Computed values

## (100) Zr2RuGe2 surface [P4/mbm], d_slab = 12.9 Å
r²SCAN+D3(BJ) results
workfunction: 3.99 eV

## Ti3PtSi4 [Pm], W substituting for Ti (site 3 of 3), 1 in 12
PBEsol results
electronic DOS in a window of about ±0.4 eV centered on the Fermi energy: 0.608 states/eV per atom

## VHfTaC3 [P3m1], neutral Hf vacancy, 24-atom cell
LDA results
electronic DOS in a window of about ±0.4 eV centered on the Fermi energy: 0.354 states/eV per atom

## (11-20) SrCuGe surface [P6_3/mmc], d_slab = 8.3 Å
r²SCAN+SOC results
remark: doubtful: it includes the strain energy of another functional's geometry
surface formation energy: 1.01 J/m^2

## Sr2ZnIn2 [C2/m]
r²SCAN+SOC results
electronic DOS in a window of about ±0.4 eV centered on the Fermi energy: 0.619 states/eV per atom

## Sc2ZrPd3 [P4/mmm]
HISS results
electronic DOS in a window of about ±0.4 eV centered on the Fermi energy: 0.631 states/eV per atom

## (100) Ni5Ga2Si surface [I4/mmm], d_slab = 7.3 Å
r²SCAN results
calculated bandgap energy: 0.00 eV

## TaNb2Ru5 [Pbam], Zr_{Ta} center, on 1 of 4 sublattice sites
PBEsol results
electronic DOS in a window of about ±0.4 eV centered on the Fermi energy: 0.618 states/eV per atom